Crystal  Symmetry  Functional  Magnetic moment [μ_B/atom]
ordered AlSb$_{0.125}$As$_{0.875}$  F-43m, #216  r2SCAN+rVV10  0.0